DFT results

## m-ZrO2, Os at the Zr position (Os_Zr), charge 0, spin 1, about C1 symmetry, nucleus: Os with 6 O at 1.92 to 2.15 Å, part of the defect and with the most spin
hybrid DFT (HSE06) results
remark: transition-metal guests' couplings missed their lab check; much of the isotropic part may be the PAW potential's error; the PAW potential made test molecules' isotropic parts too large; the orbital term is left out, and may be large; the isotropic part lacks core polarization; in a test radical the isotropic part was over 25% off the all-electron value
smallest-magnitude principal value of the ¹⁸⁹Os hyperfine tensor: -222 MHz
principal ¹⁸⁹Os hyperfine coupling constant (second largest in magnitude): -355 MHz
strongest principal component of the osmium-189 hyperfine interaction: -375 MHz